DFT results

compound  symmetry  system  method  remark  result
4H-SiC  -  B_C–V_C complex, C_k–C_k site pair, M(q = 0) = 1 μ_B, M(q = -1) = 0 μ_B  HSE06 + one-dimensional multiphonon theory  such values missed their lab check badly, and real capture can be far faster  electron trapping cross-section at 300 K, direct multiphonon mechanism, trap charge 0 before capture 2.7e-17 cm²; electron trapping cross-section at 150 K, direct multiphonon mechanism, trap charge 0 before capture 2.3e-17 cm²; electron trapping cross-section at 450 K, direct multiphonon mechanism, trap charge 0 before capture 3.3e-17 cm²; direct multiphonon rate coefficient for electron capture at T = 300 K into the defect with initial charge q = 0 5.3e-10 cm³/s; thermal activation energy of σn near 300 K, electron capture at q = 0 0.01 eV
cubic Sc₂O₃  -  point defect V_O, spin state with total moment 0 μB for defect charge +2 and 1 μB for defect charge +1  r²SCAN + one-dimensional multiphonon theory with HSE06 coupling  other routes probably dominate; depends on where the coupling is taken; such values missed their lab check badly, and real capture can be far faster  electron trapping cross-section at 300 K, direct multiphonon mechanism, trap charge +2 before capture 1.6e-15 cm²
wurtzite ZnO  P63mc  P on O's site, net spin 1 μB at charge +4 and 0 μB at charge +3  HSE06 + one-dimensional multiphonon theory  it has rearranged away from the named sites; one charge is never the lowest (negative U); the same atoms are lower as another defect; an unsure charge correction; one vibration describes it poorly; from an extrapolated curve; depends on where the coupling is taken; such values missed their lab check badly, and real capture can be far faster  electron trapping cross-section at 300 K, direct multiphonon mechanism, trap charge +4 before capture 5.2e-14 cm²; electron trapping cross-section at 150 K, direct multiphonon mechanism, trap charge +4 before capture 5e-14 cm²; direct multiphonon rate coefficient for electron capture at T = 300 K into the defect with initial charge q = +4 1.2e-06 cm³/s; thermal activation energy of σn near 300 K, electron capture at q = +4 0.01 eV
diamond cubic Si  -  Zn_Si–Oᵢ complex, total magnetic moment 0 μB for q = 0 and 1 μB for q = -1, metastable configuration at q = 0  HSE06 + one-dimensional multiphonon theory  from an extrapolated curve; such values missed their lab check badly, and real capture can be far faster  electron trapping cross-section at 300 K, direct multiphonon mechanism, trap charge 0 before capture 2.1e-14 cm²; electron trapping cross-section at 150 K, direct multiphonon mechanism, trap charge 0 before capture 3.5e-14 cm²; electron trapping cross-section at 450 K, direct multiphonon mechanism, trap charge 0 before capture 1.5e-14 cm²; direct multiphonon rate coefficient for electron capture at T = 300 K into the defect with initial charge q = 0 4.4e-07 cm³/s; thermal activation energy of σn near 300 K, electron capture at q = 0 -0.02 eV
anatase (TiO₂)  -  point defect Zn_Ti, spin state with total moment 1 μB for defect charge +1 and 0 μB for defect charge 0  DD-r²SCAN + one-dimensional multiphonon theory with HSE06 coupling  the same atoms are lower as another defect; other routes probably dominate; such values missed their lab check badly, and real capture can be far faster  electron trapping cross-section at 300 K, direct multiphonon mechanism, trap charge +1 before capture 5.5e-23 cm²
corundum (Al₂O₃)  -  point defect C_Al, total magnetic moment 0 μB for q = -1 and 1 μB for q = -2, metastable configuration at q = -1  r²SCAN + one-dimensional multiphonon theory with HSE06 coupling  it has rearranged away from the named sites; one charge is never the lowest (negative U); one vibration describes it poorly; such values missed their lab check badly, and real capture can be far faster  electron trapping cross-section at 300 K, direct multiphonon mechanism, trap charge -1 before capture 1.1e-17 cm²
bixbyite In₂O₃  -  point defect Hg_In, 6-fold O-coordinated In site, mean distance 2.19 Å, total magnetic moment 1 μB for q = 0 and 0 μB for q = -1  r²SCAN + one-dimensional multiphonon theory with HSE06 coupling  other routes probably dominate; such values missed their lab check badly, and real capture can be far faster  electron trapping cross-section at 300 K, direct multiphonon mechanism, trap charge 0 before capture 2.9e-20 cm²
β-Ga₂O₃  -  C_O–V_O complex, 4-fold Ga-coordinated O site (mean distance 2.01 Å) and 3-fold Ga-coordinated O site (mean distance 1.87 Å), total magnetic moment 0 μB for q = +2 and 1 μB for q = +1, metastable configuration for q = +1  r²SCAN + one-dimensional multiphonon theory with HSE06 coupling  one charge is never the lowest (negative U); one vibration describes it poorly; the host also self-traps holes; the repulsion is overstated; such values missed their lab check badly, and real capture can be far faster  direct MPE hole capture cross section at 300 K (initial charge +1) 4.4e-22 cm²
beta-Si₃N₄  -  Al_Si–Hᵢ complex, total magnetic moment 0 μB for q = 0 and 1 μB for q = -1, metastable configuration at q = -1  DD-r²SCAN + one-dimensional multiphonon theory with HSE06 coupling  one charge is never the lowest (negative U); from an extrapolated curve; such values missed their lab check badly, and real capture can be far faster  electron trapping cross-section at 300 K, direct multiphonon mechanism, trap charge 0 before capture 2.1e-15 cm²
zinc-blende GaAs  F-43m  O on As's site next to a vacancy of As, net spin 0 μB at charge +2 and 1 μB at charge +1, in a metastable form at charge +2  DD-r²SCAN + one-dimensional multiphonon theory with HSE06 coupling  one charge is never the lowest (negative U); one vibration describes it poorly; such values missed their lab check badly, and real capture can be far faster  direct MPE hole capture cross section at 300 K (initial charge +1) 1.2e-15 cm²
baddeleyite-type HfO₂  -  S_O–V_O complex, 3-fold Hf-coordinated O site (mean distance 2.08 Å) and 3-fold Hf-coordinated O site (mean distance 2.08 Å), total magnetic moment 1 μB for q = +3 and 0 μB for q = +2, metastable configuration for q = +3  DD-r²SCAN + one-dimensional multiphonon theory with HSE06 coupling  it has rearranged away from the named sites; one charge is never the lowest (negative U); the host also self-traps holes; from an extrapolated curve; other routes probably dominate; the repulsion is overstated; depends on where the coupling is taken; such values missed their lab check badly, and real capture can be far faster  direct MPE hole capture cross section at 300 K (initial charge +2) 1.5e-21 cm²
wurtzite AlN  P63mc  vacancy of Al next to a vacancy of N, net spin 1 μB at charge +1 and 0 μB at charge 0, in a metastable form at charge 0  HISS + one-dimensional multiphonon theory with HSE06 coupling  from an extrapolated curve; such values missed their lab check badly, and real capture can be far faster  direct MPE hole capture cross section at 300 K (initial charge 0) 2.2e-19 cm²